NaMo2Te4F [P63/mmc] | r²SCAN+rVV10 | density: 6.41 g/cm³ | cohesive energy: 3.89 eV/atom
orthorhombic SrPd2H3 [No. 71] | r²SCAN | calculated band gap: 0.00 eV
Rb6Zn2O5 [C2/m] | r²SCAN+rVV10 | density: 4.26 g/cm³ | energy above competing phases: 11 meV/atom | cohesive energy: 3.14 eV/atom
Hf2C [R-3m] | r²SCAN | net magnetic moment: 0.00 μB per atom